DFT results

* gas-phase dissociation IrCp → Ir + Cp: r2SCAN-D4//ωB97X-D3(BJ) (remark: not checked against measurements; includes a large, rough spin-orbit shift) bond cleavage energy at 0 K 3.04 eV